Co3Ga(100) slab (I4/mmm), 3.6-Å-thick slab / GGA-PBEsol / magnetic moment 1.13 μB per atom
Ca6AuZn5 (Cmmm) / PET-OMat-S (machine-learned potential) / shear modulus (Hill average) 19.90 GPa / Young's modulus (Hill average) 49.82 GPa / Poisson's ratio (Hill average) 0.252 / longitudinal speed of sound in a polycrystal 3.756 km/s / transverse speed of sound in a polycrystal 2.163 km/s / elastic Debye temperature 245.0 K
In3TiGa5Sb9 (Cc), long dopant–dopant distance / GGA-PBEsol / interaction energy of the pair (negative for attraction) 0.026 eV
BaAgF6 (R-3m) / BLYP / lowest optical phonon at the zone centre (negative if imaginary) 30.87 cm⁻¹
zinc-blende ZnS (F-43m) / r2SCAN+rVV10 / computed widest gap near the Fermi level 2.704 eV / computed gap between filled and empty levels 2.704 eV; vs experiment: band gap = 3.68 eV (zinc blende, direct, bulk)
Zr6FeBi2 (P31m), neutral v(Zr) center (14-fold site), 27-atom simulation cell, with respect to the elemental phases / HSE (remark: doubtful: it includes the strain energy of another functional's geometry) / formation energy 2.90 eV
Na2In2SiS6 (Cc), Se(S) center (site 1 of 6), sublattice concentration 1/24 / r²SCAN / substitution energy 0.19 eV
Rh2WO6(001) slab (P42/mnm), 18.0-Å-thick slab / HSE (remark: doubtful: this k-mesh is coarse for a metal) / electron affinity 3.65 eV
WMo3ReS10 (Cm) / BEEF-vdW / density of states within about 0.4 eV of the Fermi level 0.427 states/eV per atom
Ca2Ti2SnO8(110) slab (C2/m), 5.3-Å-thick slab / r²SCAN / mean distance to the nearest neighbour 1.905 Å / distance between the film's outermost nuclei 5.065 Å / shortest distance between two atoms 1.711 Å
Fe2Co3, (0001)-oriented slab, ~8 Å thick ({111} of the parent cubic lattice), outermost Co replaced by Pd / WC / magnetic moment 1.85 μB per atom
Ba4ZnIn2 (I4/mmm), Ga(Zn) center, sublattice concentration 1/4 / r²SCAN / lattice constant a 8.461 Å / lattice constant c 8.279 Å / mean distance from the doped site to its 8 nearest neighbours 3.603 Å / change in volume per atom -0.045 %
NbAuSe2(10-10) slab (P63/mmc), 8.9-Å-thick slab / r²SCAN / work function 4.32 eV
ZrTi5Pt4Ni2 (Pm) / GGA-PBEsol / volume 15.4 Å³ per atom
thortveitite-type Co2As2O7 / HLE16 / magnetic moment 0.55 μB per atom
La3ScNi8 (Cm) / GGA-PBEsol / density of states within about 0.4 eV of the Fermi level 0.659 states/eV per atom